W2Ir4CuNi (space group P4/nmm) (-1.5% biaxial strain in the (001) plane) was studied in r2SCAN meta-GGA, where its volume per atom equals 13.7 Å3/atom. Within r2SCAN+rVV10, VCr7 (space group I4/mmm) (at 6 GPa) is found to have a volume per atom of 11.2 Å3/atom. Within HSE06 hybrid DFT, CuZnS2O8 (space group C2/m) (+0.75% biaxial strain in the (001) plane) is found to have a largest single-site spin moment (m_max) of 0.819 Bohr magnetons, an E(ε) − E(0) of 0.687 meV per atom and a mean biaxial stress (tension positive) of 1.278 GPa. SnC9Si2 (space group P-4m2) was studied in HSE06 hybrid DFT (remark: doubtful), where its calculated minimum vertical band gap equals 0.949 eV. AlB4N5 (space group I-4) (-1.5% uniaxial strain along [001]) was studied in TPSS, where its harmonic mean of the directional hole effective masses equals 0.625 m0, its E(ε) − E(0) equals 2.496 meV per atom and its uniaxial stress (tension positive) equals -7.536 GPa. Within rev-vdW-DF2, VOCl2 (space group C2/m) (on the lattice of NbOCl2) is found to have a magnetic moment of 0.25 μB per atom. HfZrAl4 (space group F-43m) was studied in SCAN, where its enthalpy of formation equals -0.53 eV/atom. Within HSE06 hybrid DFT, V6SnSb (space group Pm-3) is found to have a volume per atom of 14.6 Å3/atom. Within DFT (PBEsol), Li2PtCl6 (space group Fm-3m) is found to have an enthalpy of formation of -0.97 eV/atom. Within TM, Be3Zn3Se4Te2 (space group P3m1) is found to have a harmonic mean of the directional hole effective masses of 0.326 m0. Within HSE06 hybrid DFT, Rb2Se5 (space group C2/m) (on the lattice of K2Se5) is found to have an average distance from each atom to its closest neighbor of 2.685 angstrom and a ⟨d⟩ from the Rb site to its 9 NNs of 3.515 angstrom. MgO4 (space group P2/m) was studied in r2SCAN+D3(BJ) (remark: doubtful: a missing or small moment may come from starting with too little spin, or none), where its calculated energy band gap equals 0.00 eV.